Computed values

Task: estimate the r²SCAN result for an O atom (bonded to 2 In and 1 Ga; 3.01 Å from the defect) at an O vacancy holding one H (charge +1; as H on metal; the missing O was bonded to 3 In and 1 Ga; nearest metals In at 2.2 Å, Ga at 2.3 Å, In at 2.3 Å, In at 2.7 Å and Ga at 3.6 Å) in amorphous InGaZnO4 (a-InGaZnO4) (remark: such values missed their lab check; a learned potential made the glass).
Answer: ¹⁷O quadrupolar coupling constant C_Q 3.90 MHz and electric-field-gradient (EFG) asymmetry η 0.37

Q: What does r²SCAN give for an O atom (bonded to 4 In; 3.53 Å from the defect) at interstitial H (charge -1; as a hydroxyl; nearest metals Ga at 2.5 Å, Ga at 2.5 Å, In at 2.5 Å, In at 2.6 Å and In at 2.7 Å) in amorphous In-Ga-O with In:Ga = 3:1 (remark: such values missed their lab check; a learned potential made the glass; metals trap two of the electrons, and in HSE06 such forms are almost never as stable as charge +1)?
A: The ¹⁷O quadrupolar coupling constant C_Q is 3.17 MHz and the electric-field-gradient (EFG) asymmetry η is 0.66.

Q: What does LAK on r2SCAN geometries give for an O atom (bonded to 2 In and 1 Ga; 2.89 Å from the defect) at interstitial H (charge +1; as a hydroxyl; nearest metals Zn at 2.4 Å, In at 2.5 Å, Zn at 2.5 Å, In at 2.6 Å and In at 2.6 Å) in a-InGaZnO (In:Ga:Zn = 4:2:3) (remark: such values missed their lab check; a learned potential made the glass)?
A: The ¹⁷O quadrupolar coupling constant C_Q is 4.68 MHz.

Task: estimate the HSE06 on r2SCAN geometries result for an O atom (bonded to 2 In and 2 Zn at 1.92 to 2.36 Å) in amorphous In-Zn-O with In:Zn = 1:1 (non-defective cell, melt-quench realization 1) (remark: such values missed their lab check; a learned potential made the glass).
Answer: ¹⁷O quadrupolar coupling constant C_Q 2.85 MHz

Task: estimate the r²SCAN result for an O atom (bonded to 1 Ga and 3 Zn; 2.96 Å from the defect) at an O vacancy (charge +2; the missing O was bonded to 1 Ga and 3 Zn; nearest metals Ga at 2.1 Å, Zn at 2.2 Å, Zn at 2.2 Å, Zn at 2.2 Å and Ga at 3.0 Å) in amorphous Ga-Zn-O with Ga:Zn = 1:1 (remark: such values missed their lab check; a learned potential made the glass; includes a lasting rearrangement of the glass; the sign means little, as η is near 1).
Answer: ¹⁷O quadrupolar coupling constant C_Q -1.88 MHz and electric-field-gradient (EFG) asymmetry η 0.92

Q: What does r2SCAN with semicore states give for an O atom (bonded to 1 In and 3 Zn at 1.94 to 2.10 Å) in amorphous In-Ga-Zn oxide (In:Ga:Zn = 1:1:2) (defect-free, quenched sample 1) (remark: such values missed their lab check; a learned potential made the glass)?
A: The ¹⁷O quadrupolar coupling constant C_Q is 1.86 MHz.

Task: estimate the HSE06 on r2SCAN geometries result for an O atom (bonded to 2 In and 1 Zn; to 2 In and 2 Zn without the defect; 3.11 Å from the defect) at an O vacancy (charge 0; the missing O was bonded to 2 In and 1 Ga; nearest metals In at 1.5 Å, In at 1.6 Å, Ga at 2.9 Å, Ga at 3.1 Å and In at 3.4 Å) in amorphous In-Ga-Zn oxide (In:Ga:Zn = 3:1:2) (remark: such values missed their lab check; a learned potential made the glass; it may ionize in a larger cell; includes a lasting rearrangement of the glass).
Answer: ¹⁷O quadrupolar coupling constant C_Q 4.91 MHz

Q: What does r2SCAN with semicore states give for an O atom (bonded to 1 In and 3 Ga at 1.95 to 2.06 Å) in a-InGaZnO (In:Ga:Zn = 2:2:1) (non-defective cell, melt-quench realization 5) (remark: such values missed their lab check; a learned potential made the glass)?
A: The ¹⁷O quadrupolar coupling constant C_Q is 2.23 MHz.

Task: estimate the LAK on r2SCAN geometries result for an O atom (bonded to 1 In, 2 Ga and 1 Zn; 3.06 Å from the defect) at an O vacancy holding one H (charge +1; as H on metal; the missing O was bonded to 2 Ga and 1 Zn; nearest metals Ga at 1.9 Å, Zn at 1.9 Å, Ga at 2.4 Å, Ga at 2.4 Å and Ga at 3.4 Å) in amorphous In-Ga-Zn oxide (In:Ga:Zn = 2:1:1) (remark: such values missed their lab check; a learned potential made the glass).
Answer: ¹⁷O quadrupolar coupling constant C_Q -1.42 MHz

Task: estimate the HSE06 on r2SCAN geometries result for an O atom (bonded to 1 In, 1 Ga and 2 Zn; 2.67 Å from the defect) at interstitial H (charge +1; as a hydroxyl; nearest metals Zn at 2.3 Å, Zn at 2.4 Å, Zn at 2.4 Å, In at 2.5 Å and Zn at 2.6 Å) in a-InGaZnO (In:Ga:Zn = 1:1:4) (remark: such values missed their lab check; a learned potential made the glass; includes a lasting rearrangement of the glass).
Answer: ¹⁷O quadrupolar coupling constant C_Q 1.66 MHz

Task: estimate the LAK on r2SCAN geometries result for an O atom (bonded to 4 Zn; 3.95 Å from the defect) at interstitial H (charge +1; as a hydroxyl; nearest metals Zn at 2.4 Å, Zn at 2.5 Å, Zn at 2.6 Å, In at 2.7 Å and Zn at 2.8 Å) in amorphous In-Zn oxide (In:Zn = 1:3) (remark: such values missed their lab check; a learned potential made the glass; includes a lasting rearrangement of the glass).
Answer: ¹⁷O quadrupolar coupling constant C_Q -2.77 MHz

Q: What does LAK on r2SCAN geometries give for an O atom (bonded to 2 Ga and 2 Zn; 3.50 Å from the defect) at an O vacancy (charge +2; the missing O was bonded to 1 In, 1 Ga and 2 Zn; nearest metals Zn at 1.8 Å, In at 2.1 Å, Zn at 2.5 Å, Ga at 2.7 Å and Zn at 3.1 Å) in a-InGaZnO (In:Ga:Zn = 2:1:3) (remark: such values missed their lab check; a learned potential made the glass; includes a lasting rearrangement of the glass)?
A: The ¹⁷O quadrupolar coupling constant C_Q is 2.90 MHz.